First-principles data

With PBE, we obtain for WC-type niobium nitride (11-20) in P-6m2 (4.4 Å thick layer) an avg. NN distance rNN of 2.118 Å, a height difference between the highest and lowest nuclei in the film of 2.778 Å and a minimum nearest-neighbour distance of 2.072 Å.